We ran DFT (r2SCAN) on orthorhombic CaMg2Rh [No. 62] (remark: without LO-TO splitting) and found that its highest optical phonon frequency at Γ is 300 cm⁻¹.